First-principles data

According to r2SCAN+SOC, Ta2W2Mo (I4mm) has a N(E) within ~0.2 eV of E_F of 0.480 states/eV per atom. At the DFT-LDA level, TiAl3-type Pd₃Ta shows a N(E) within ~0.2 eV of E_F of 0.351 states/eV per atom and an average v_F of 5.437 10⁵ m/s.